Calculated properties

crystal  theory  remark  result
LiGa(100)/CaSc2O4(001)  r²SCAN+rVV10 with HSE06 band edges  this method failed a lab check: a barrier's change between two metals on one substrate  Schottky barrier Φ_n 1.49 eV; Schottky barrier Φ_p 3.70 eV
Os/CdZnTe2(110) interface  r²SCAN with HSE06 band edges  this method failed a lab check: a barrier's change between two contacts on one III–V crystal; this method failed a lab check: a barrier's change between two nitrides or other such compounds on Si or Ge  Schottky barrier Φ_n 0.63 eV; Schottky barrier Φ_p 0.85 eV
LaS(100)/TeO2(101)  r²SCAN+rVV10 with HSE06 band edges  this method failed a lab check: a barrier's change between two metals on one substrate  Schottky barrier Φ_n 1.18 eV; Schottky barrier Φ_p 2.94 eV
HfTe2(0001)/WSe2(0001)  r²SCAN+rVV10 with HSE06 band edges  this method failed a lab check: a barrier's change between two metals on one substrate  Schottky barrier Φ_n 1.00 eV; Schottky barrier Φ_p 0.42 eV
Sc5Si3/Si(110) interface, with interfacial As  r²SCAN with HSE06 band edges  this method failed its lab check  Schottky barrier Φ_n 0.27 eV; Schottky barrier Φ_p 0.85 eV
YGe on c-BN(001)  r²SCAN with HSE06 band edges  this method failed its lab check  Schottky barrier Φ_n 3.71 eV; Schottky barrier Φ_p 2.07 eV
CuGa2/GaN(000-1) interface  r²SCAN with HSE06 band edges  this method failed its lab check  Schottky barrier Φ_n 0.32 eV; Schottky barrier Φ_p 2.83 eV
PdSn3 on GaN(0001)  r²SCAN with HSE06 band edges  this method failed its lab check  Schottky barrier Φ_n 0.95 eV; Schottky barrier Φ_p 2.21 eV
Al2O3(100) (β-gallia type)–Cr(110) interface  r²SCAN+rVV10 with HSE06 band edges  -  Schottky barrier Φ_n 2.36 eV
P63/mmc Ti(10-11) on Fdd2 Ba3P4(110)  r²SCAN+rVV10 with HSE06 band edges  this method failed a lab check: a barrier's change between two metals on one substrate  Schottky barrier Φ_n 0.41 eV; Schottky barrier Φ_p 0.66 eV
NbO(100)/Rb2O(100)  r²SCAN+rVV10 with HSE06 band edges  this method failed a lab check: a barrier's change between two metals on one substrate  Schottky barrier Φ_n 2.10 eV; Schottky barrier Φ_p 0.65 eV
FeGe/AlSb(001) interface  r²SCAN with HSE06 band edges  this method failed a lab check: a barrier's change between two contacts on one III–V crystal; this method failed a lab check: a barrier's change between two nitrides or other such compounds on Si or Ge  Schottky barrier Φ_n 0.97 eV; Schottky barrier Φ_p 0.60 eV